First-principles data

When NiAg2Mn2O6 [R-3, #148] is calculated with PBEsol (remark: not the ground state), the net magnetic moment is 0.73 μB per atom.

When Rb2CaMgBi2 [P-4m2, #115] is calculated with PBEsol (remark: doubtful), the static dielectric constant is 13.9.

We ran MACE-MPA-0 (machine-learned potential) on Hf2LiNi3Al2 [P3m1, #156] and found that its bulk modulus is 123 GPa.

When ordered Cd0.5Zn0.5Te [P3m1, #156] is calculated with HSE06, the calculated smallest direct gap is 1.663 eV.

When TiNi4S4 [I-42m, #121] is calculated with LDA, the volume is 14.8 Å³ per atom.

We ran PBE0 on MgCd4S4Se [Imm2] and found that its calculated smallest direct gap is 2.923 eV.

We ran MACE-MPA-0+D3(BJ) (machine-learned potential) on ordered Ga0.5Al0.5Se [P-6m2, #187] (-1% biaxial strain in the (0001) plane) and found that its energy relative to the unstrained cell is 1.772 meV/atom and its mean in-plane stress, positive in tension is -1.192 GPa.

When InAl2N2Sb [Cm] is calculated with r2SCAN+SOC, the density of states within about 0.2 eV of the Fermi level is 0.181 states/eV per atom.